Computed values

Crystal & Symmetry & Functional & Interband ε$_2$ at 0.5 eV & Interband ε$_2$ at 0.75 eV & Interband ε$_2$ at 1 eV & Interband ε$_2$ at 1.25 eV & Interband ε$_2$ at 1.5 eV & Interband ε$_2$ at 2 eV \\
\hline
Sc$_3$Ag$_2$Au & P4/mmm, no. 123 & r2SCAN meta-GGA & 67 & 21 & 8.4 & 6.4 & 7.0 & 5.3 \\